Simulation summary

Pb2F3Cl (R3m) by DFT-PBEsol (remark: without LO-TO splitting) -> highest zone-center phonon 297 cm-1
HfPtSe4 (P2/m), at 2 GPa by PBE+D3(BJ) -> volume 21.3 Å³/atom
Sb2SeTe2, sheet, +2.25% biaxial strain in its plane by DFT-PBEsol (remark: doubtful) -> electron affinity 5.02 eV
NaLiGa2Te4 (P-42c) by PET-MAD-S 1.6 (machine-learned potential) -> shear modulus (Hill average) 10.12 GPa, Young's modulus (Hill average) 27.15 GPa, highest zone-centre vibration of the computed cell 306.7 cm⁻¹, energy relative to the I-4 order 16.92 meV/atom, Poisson's ratio (Hill average) 0.342, longitudinal speed of sound in a polycrystal 3.087 km/s
Pb2SeTe (R-3m) by DFT (LDA) -> elastic constant C33 75.29 GPa, elastic constant C44 50.06 GPa, Poisson's ratio (Hill average) 0.263, longitudinal speed of sound in a polycrystal 3.327 km/s, transverse speed of sound in a polycrystal 1.887 km/s, elastic Debye temperature 200.3 K
HfZr3S8 (C2/c) by PBE+rVV10L (remark: doubtful: it includes the strain energy of another functional's geometry) -> formation energy -1.50 eV/atom
AgCo2Ni (Pmm2) by DFT-PBEsol -> magnetic moment 1.05 μB/atom
Cs2ClBr (R-3m) by TPSS -> formation energy -1.97 eV/atom